gaseous Ni(CO)3(N2), name: tricarbonyl(dinitrogen)nickel / ωB97X-D3(BJ) / zero-point energy EZP: 0.855 eV
gaseous TeMe2⁻, doublet, anion of: dimethyltellurium / ωB97X-D3(BJ) (remark: the ion is at best metastable) / zero-point energy EZP: 1.874 eV
gaseous LaCl2(OiPr), name: dichloro(isopropoxo)lanthanum / ωB97X-D3(BJ) / zero-point energy EZP: 2.716 eV
gaseous SiCl3(NEt2), name: trichloro(diethylamino)silane / ωB97X-D3(BJ) / zero-point energy EZP: 3.997 eV
gaseous CoFCl⁻, triplet, anion of: chlorofluorocobalt / ωB97X-D3(BJ) / zero-point energy EZP: 0.070 eV
gaseous ZnMe(NMe2)⁻, doublet, anion of: (dimethylamido)(methyl)zinc / ωB97X-D3(BJ) (remark: the ion is at best metastable) / zero-point energy EZP: 3.106 eV
gaseous SeMe⁺, triplet, cation of: methylselenium / ωB97X-D3(BJ) / zero-point energy EZP: 0.974 eV / lowest harmonic frequency: 632 cm⁻¹ / highest harmonic vibrational frequency: 3141 cm⁻¹
gaseous Ta(SiCl3)Cl4⁻, doublet, rearranged, anion of: tetrachloro(trichlorosilyl)tantalum / ωB97X-D3(BJ) / zero-point energy EZP: 0.286 eV